Computed values

According to rev-vdW-DF2, solid Hf(C5H5)2(OMe)Cl (molecular crystal, space group Pbca, 8 formula units per primitive cell, hypothetical packing copied from the Ti analogue) (remark: this method missed its lab check on differences between like compounds; this functional's sublimation energies depend on the pseudopotentials) has an E_sub (no ZPE or thermal corrections) of 112.8 kJ/mol, a molar enthalpy of sublimation at T = 298 K, taken as the electronic sublimation energy minus 2RT of 107.8 kJ/mol, a crystal dissociation energy into unrelaxed monomers of 117.4 kJ/mol and a single-molecule energy change on optimisation in vacuo from the solid-state geometry of -4.6 kJ/mol.
According to r2SCAN-D4//rev-vdW-DF2, the sublimation Ga2(C3H7S)6(s) → Ga2(C3H7S)6(g) (C3H7S has SMILES CC(C)[S-]) (molecular crystal, space group P-1, 1 formula unit per primitive cell, hypothetical packing copied from the Al analogue, an ordered model of a disordered crystal) (remark: the same calculation in rev-vdW-DF2 missed its lab check on differences between like compounds) has an E_sub (no ZPE or thermal corrections) of 143.2 kJ/mol, a molar enthalpy of sublimation at T = 298 K, taken as the electronic sublimation energy minus 2RT of 138.3 kJ/mol and a D4 dispersion contribution to the static sublimation energy of 98.9 kJ/mol.